1. α-In<sub>2</sub>Se<sub>3</sub>-type monolayer of Al<sub>2</sub>SSe<sub>2</sub> (Se-Al-S-Al-Se from the bottom), polar initial geometry, 4-coordinated metal lower and 6-coordinated metal upper, then relaxed: r2SCAN+rVV10 (remark: not checked against measurements) d_Al–S for Al with CN = 4 2.17 Å, d_Al–Se for Al with CN = 4 2.42 Å, d_Al–Se for Al with CN = 6 2.46 Å, d_Al–S for Al with CN = 6 2.60 Å